[DFT (r2SCAN)] Ca1 Ga2 Ir1 Pt1 (P4/nmm): interband contribution to ε_2 at 3 eV = 10, interband contribution to ε_2 at 5 eV = 5.3
[DFT (r2SCAN)] Al1 N2 S1 Zr4 (P-6m2): mean interband ε″ (800–2500 nm) = 34
[DFT (r2SCAN)] Nb2AuAl (P4/mmm): Bader volume averaged over Nb sites = 15.8 Å^3, Bader volume averaged over Au sites = 24.8 Å^3, Bader volume averaged over Al sites = 11.3 Å^3
[r2SCAN+U] F8 H2 Mo1 Na1 (Cccm): electric field gradient V_zz at Na = -0.35 ×10²¹ V/m², quadrupole asymmetry parameter for sodium = 0.87, Na quadrupolar coupling constant C_Q (absolute value) = 0.873 MHz, highest nuclear quadrupole resonance frequency of sodium = 0.488 MHz, electric field gradient V_zz at Mo = 14.7 ×10²¹ V/m², quadrupole asymmetry parameter for molybdenum = 0.69
[DFT (r2SCAN)] W5Rh6Pt (Immm): absorption cross section per particle volume (C_abs/V) for a small sphere immersed in water, 400 to 700 nm = 8.3 μm²/μm³, absorption cross section per particle volume (C_abs/V) for a small sphere immersed in water, 700 to 1350 nm = 2.7 μm²/μm³
[DFT (r2SCAN)] Ag2 Mg3 Zn4 (C2/m): CIE 1976 lightness = 89, a* = 1, CIELAB b* = -3, C* = 3
[hybrid DFT (HSE06)] Zn7Mo6O24 (P-1): calculated smallest direct band-gap energy E_g,dir = 1.77 eV
[r2SCAN+rVV10 shifted to the HSE06 gap] In1 O3 Sb1 (R-3): RI at 589 nm (polarization ⊥ c) = 2.09, n (E ∥ c, λ = 589 nm) = 1.97
[DFT (r2SCAN)] MgMnPd6 (P4/mmm): volume = 15.0 Å³ per atom
[DFT (r2SCAN)] P1 Pt1 Zr2 (P21/m): DOS at the Fermi level = 0.43 per eV per atom
[r2SCAN+rVV10] Cu2 S5 Sb2 (C2/m): absorption cross section per particle volume (C_abs/V) for a small sphere immersed in water, 400 to 700 nm = 10 μm²/μm³, absorption cross section per particle volume (C_abs/V) for a small sphere immersed in water, 700 to 1350 nm = 8.8 μm²/μm³
[DFT (r2SCAN)] Pt1 Rh1 Ru2 (P4mm): real relative permittivity (n² − k²) at 633 nm = -33, imaginary relative permittivity (2nk) at 633 nm = 38
[DFT (r2SCAN)] TiMnCoGa (Pmmm): 4s-projected electron count per Ga site in the occupied bands = 1.2, occupied Ga 4s band center relative to the Fermi level = -7.39 eV, 4p-projected electron count per Ga site in the occupied bands = 2.7, occupied Ga 4p band center relative to the Fermi level = -3.32 eV
[DFT (r2SCAN)] Am3 Li1 O6 Ta1 (R-3c): magnetic moment = 0.00 μB per atom
[DFT (r2SCAN)] N1 O5 Pu3 (C2/c): DOS at E_F with SOC = 0.24 per eV per atom
[DFT (r2SCAN)] Ru2Zn3Sn2 (Pnma): absorption cross section per particle volume (C_abs/V) for a small sphere immersed in water, 400 to 700 nm = 11 μm²/μm³, absorption cross section per particle volume (C_abs/V) for a small sphere immersed in water, 700 to 1350 nm = 5.9 μm²/μm³
[r2SCAN+U] K1 Na1 O3 V1 (C2/c): electron mass 16° off the c-axis = 3.7 m₀, electron effective mass along b = 8.1 m₀, m_e* at 16° from the (100) plane normal = 22 m₀
[DFT (r2SCAN)] Pd2 Sc4 Zn5 (P2/m): orbital-resolved DOS at E_F for Sc 3d (eV⁻¹ per Sc atom) = 0.94, orbital-resolved DOS at E_F for Pd 4d (eV⁻¹ per Pd atom) = 0.10, orbital-resolved DOS at E_F for Zn 3d (eV⁻¹ per Zn atom) = 0.009
[r2SCAN+U] Fe2O(BO3) (Pmc21): VB1–VB2 splitting in the spin channel of the VBM = 0.00 eV
[r2SCAN shifted to the HSE06 gap] Cr1 La2 S6 V1 (P21/c): refractive index at 589 nm for light polarized along a = 3.13, index of refraction at 589 nm for light polarized perpendicular to the ab-plane = 3.46, refractive index n_b at 589 nm = 3.46
[DFT (r2SCAN)] LaYPd5Ga2 (P4/mmm): real relative permittivity (n² − k²) at 633 nm = -4.5, imaginary relative permittivity (2nk) at 633 nm = 21
[r2SCAN+rVV10] RbBaAs3 (C2/m): splitting of the top two valence bands = 0.80 eV
[DFT (r2SCAN)] Cu1 Se3 Ta1 (Pnma): electric field gradient V_zz at Cu = 3.04 ×10²¹ V/m², quadrupole asymmetry parameter for copper = 0.18, Cu quadrupolar coupling constant C_Q (absolute value) = 16.2 MHz, highest nuclear quadrupole resonance frequency of copper = 8.12 MHz, electric field gradient V_zz at Ta = -11.4 ×10²¹ V/m², quadrupole asymmetry parameter for tantalum = 0.07
[DFT (r2SCAN)] Ag6 Ba1 Se4 (I4/mmm): 4d-projected electron count per Ag site in the occupied bands = 9.9, occupied Ag 4d band center relative to the Fermi level = -4.02 eV, 5p-projected electron count per Ba site in the occupied bands = 6.0, occupied Ba 5p band center relative to the Fermi level = -14.02 eV, 4p-projected electron count per Se site in the occupied bands = 5.0, occupied Se 4p band center relative to the Fermi level = -3.11 eV